We ran optB88-vdW//rev-vdW-DF2 on the surface reaction Ta(CH3)3Cl2* → Ta(CH3)3Cl* + Cl* on aluminum-terminated Al3Ta(110) precovered with 3.6 CH3CH(CH2)CH3/nm² (1.4 nm² cell) (remark: the same calculation in rev-vdW-DF2 missed its lab check on clean surfaces' barriers; the barrier may be too high, as the path starts above the reactants' lowest state; the saddle has no imaginary mode on a rigid slab; the layer rearranges into a higher form than its reference, and a lower one may exist) and found that its activation barrier from the adsorbed reactant is 1.00 eV and its energy of the transition state relative to the gas-phase reactant is 0.31 eV. When SiH2I2* → SiHI2* + H* on Si-terminated NiSi2(111) with 15.6 Si/nm² preadsorbed (1.15 nm² cell) is calculated with r2SCAN+rVV10//rev-vdW-DF2 (remark: the same calculation in rev-vdW-DF2 missed its lab check on clean surfaces' barriers; a lower path, on which other bonds change too, may exist; only an estimate, as no saddle converged), the activation barrier from the adsorbed reactant is 0.62 eV and the energy of the transition state relative to the gas-phase reactant is 0.11 eV. We ran rev-vdW-DF2 on the reaction HCl* → Cl* + H* on Ni-terminated δ-Ni2Si(100) (axes b < a < c) precovered with 3.8 SiCl per nm² (1.05 nm² cell) (remark: this method missed its lab check on clean surfaces' barriers) and found that its activation barrier from the adsorbed reactant is 0.10 eV and its reverse activation barrier from the separately adsorbed products is 0.81 eV. When dissociation of adsorbed H2 into 2 adsorbed H atoms on Mo(321) at an I precoverage of 6.3 nm⁻² (1.11 nm² cell) is calculated with RPBE//rev-vdW-DF2 (remark: an adsorbed state may be short-lived; getting through the layer probably has a higher barrier; the saddle is mainly another motion than the bond's breaking), the activation barrier from the adsorbed reactant is 0.24 eV. We ran r2SCAN+rVV10//rev-vdW-DF2 on the reaction Cu(P(CH3)3)(acac)* → Cu(acac)* + P(CH3)3* on Al-terminated θ-CuAl2(001) precovered with 1.6 acac per nm² (1.83 nm² cell, acac: acetylacetonate) (remark: the same calculation in rev-vdW-DF2 missed its lab check on clean surfaces' barriers; the surface itself rearranges; an adsorbed state may be short-lived; it may split as it lands; the saddle has no imaginary mode on a rigid slab) and found that its activation barrier from the adsorbed reactant is 0.83 eV. We ran rev-vdW-DF2 on dissociation of adsorbed B2 into 2 adsorbed B atoms on Co/Si-terminated CoSi(100) (remark: this method missed its lab check; the surface itself rearranges; the saddle has no imaginary mode on a rigid slab; the top lies below the separated reactants or products) and found that its activation barrier from the adsorbed reactant is 1.55 eV. When the reaction Ir(chd)* → Ir* + chd* on Ir(100) (chd: 1,3-cyclohexadiene) is calculated with RPBE//rev-vdW-DF2 (remark: the barrier may be too low, as DFT didn't follow the whole path; the saddle is mainly another motion than the bond's breaking), the activation barrier from the adsorbed reactant is 1.69 eV. We ran rev-vdW-DF2 on the reaction Rh(MeCp)(chd)* → Rh(cyclo[C(CH2)CHCHCHCH])(chd)* + H* on Rh(111) precovered with 7.6 O per nm² (1.57 nm² cell, chd: 1,3-cyclohexadiene) (remark: this method missed its lab check on clean surfaces' barriers; includes a transfer of charge that depends on the cell, and is probably overstated; the layer has a lower arrangement that the search missed; the barrier may be too high, as the path starts above the reactants' lowest state; the layer rearranges into a higher form than its reference, and a lower one may exist; the search may have missed a lower arrangement of the layer) and found that its activation barrier from the adsorbed reactant is 0.87 eV. We ran rev-vdW-DF2 on conversion of the ring species cyclo[CH(SiI)CHCHCHCH]* to cyclo[CH(Si)CHCHCHCH]* with release of I* onto Co/Si-terminated CoSi2(110) (remark: this method missed its lab check) and found that its activation barrier from the adsorbed reactant is 0.16 eV. When the reaction CH3C(CH3)NCHCH* → CH3C(CH3)N* + C2H2* on Al-terminated Ni2Al3(10-11) is calculated with optB88-vdW//rev-vdW-DF2 (remark: the same calculation in rev-vdW-DF2 missed its lab check), the activation barrier from the adsorbed reactant is 0.85 eV. When the reaction Ru(Me-amd)2(CO)2* → Ru(CH3NC(CH3)NCH2)(Me-amd)(CO)2* + H* on Al-terminated RuAl(100) precovered with 1.9 CH3CH(CH2)CH3 per nm² (1.61 nm² cell, Me-amd: N,N'-dimethylacetamidinate) is calculated with optB88-vdW//rev-vdW-DF2 (remark: the same calculation in rev-vdW-DF2 missed its lab check on clean surfaces' barriers), the activation barrier from the adsorbed reactant is 1.25 eV. When the reaction Si3H8* → SiH3SiH2SiH2* + H* on Si-terminated tetragonal MoSi2(112) precovered with 1.8 C6H6 per nm² (1.65 nm² cell) is calculated with optB88-vdW//rev-vdW-DF2 (remark: the same calculation in rev-vdW-DF2 missed its lab check on clean surfaces' barriers), the activation barrier from the adsorbed reactant is 0.84 eV.